First-principles data

compound, space group, functional, heat of formation [eV atom⁻¹]
KSrI2Br, #63, r²SCAN+rVV10, -1.99
Cs3Cu2F7, #139, r²SCAN, -2.41
CaNi5Al7, #44, r²SCAN, -0.53
Ag3CrS4, #31, r²SCAN, -0.30
BaAl2, #12, r²SCAN, -0.29
Au2AlSn, #166, r²SCAN, -0.16
NiSnSbO6, C2/c, r²SCAN+U, -1.40
Tb2HfS5, #62, r²SCAN, -2.19